Calculated properties

Li₄TiS₄ (No. 121) / DFT-PBEsol / formation energy -1.3 eV/atom
Hg2Cd3Se3Te2 (Cm) / MACE-MPA-0 (machine-learned potential) / formation energy -0.4 eV/atom